With harmonic transition-state theory on optB88-vdW//rev-vdW-DF2, we obtain for the reaction cyclo[CH(SiI3)CHCHCHCH]* → cyclo[CH(SiI2)CHCHCHCH]* + I* on Co/Si-terminated CoSi2(110) (remark: the same calculation in rev-vdW-DF2 missed its lab check on barriers; DFT didn't follow the whole path) a log10 of the forward rate constant in s⁻¹ (200 °C) of 8.2, a log10 of the forward rate constant in s⁻¹ (300 °C) of 9.0, a log10 of the forward rate constant in s⁻¹ (400 °C) of 9.6, a log10 of the backward rate constant in s⁻¹ (300 °C, per site at unit coverages) of -3.0 and a log10 of the reaction probability per collision from the gas (300 °C) of 0.0.